crystal; symmetry; case; theory; remark; result
CsRbTeF6; P3; -1% biaxial strain in the (0001) plane; DFT-PBEsol; -; "lowest optical phonon at the zone centre (negative if imaginary) 42.15 cm⁻¹; mean electronic relative permittivity 2.493; long-wavelength refractive index (mean over directions) 1.579; birefringence (extraordinary less ordinary index) -0.054"
CrCu₅; Cmmm, No. 65; -; DFT-r2SCAN; not the ground state; lowest optical phonon at the zone centre (negative if imaginary) 150.1 cm⁻¹